compound & case & method & remark & per-cell infrared absorption intensity summed over x and y in the surface plane [km/mol] \\
\hline
H-terminated Si(100)-(2×1) (one H per dimer atom) & band of the antisymmetric C-H stretch of CH3 bonded to O (mixed with the symmetric C-H stretch of CH3 bonded to C; 2 modes per cell) at the reacting site after the step Si-H* + Hf(MeCp)2Me(OMe) → Si-Hf(MeCp)2(OMe)* + CH4, supercell cross-section 1.2 nm² & DFT (PBEsol) & not checked against measurements; the product may have lower forms; rough, from few k-points & 46 \\